DFT results

Within HSE06, In substituting for Pb (6-fold site) in Pb2STe (space group Pmc21) (1 in 16) is found to have a substitution energy of 0.53 eV.
Zr at the Al position in A15 Mo₃Al (space group Pm-3n, #223) (1/8 substitution) was studied in r²SCAN, where its substitution energy equals 2.00 eV.
Within PET-OMat-S (machine-learned potential), Hg at the Ga position (next to 8 Ir and 4 V) in VIr₄Ga₃ (space group C2/m, #12) (1/12 substitution) is found to have a substitution energy of 2.18 eV.
Within optB88-vdW, Y substituting for Pb in rock-salt PbSe (space group Fm-3m) (1 in 16) (remark: doubtful: it includes the strain energy of another functional's geometry) is found to have a substitution energy of -2.76 eV.
Within r²SCAN, Y at the Zr position in ZrMoAl₆ (space group P4/mmm, #123) (1/4 substitution) is found to have a substitution energy of 1.13 eV.
Ga at the Pt position in fluorite-type PtSn₂ (1/8 substitution) was studied in r²SCAN (remark: doubtful), where its substitution energy equals 2.31 eV.
P substituting for Te (site 2 of 5) in Pb5Cd2Se2Te5 (space group Cm) (1 in 15) was studied in r²SCAN (remark: doubtful: it includes the strain energy of another functional's geometry), where its substitution energy equals 1.52 eV.
Within r²SCAN, Sb at the Y position in scheelite YNbO₄ (1/8 substitution) (remark: doubtful: the cell's symmetry or starting geometry may have kept it from a lower structure) is found to have a substitution energy of 7.98 eV.